Computed values

We ran r²SCAN+U on Ag2F8Mn (space group #164) and found that its magnetic moment is 0.00 μ_B/atom.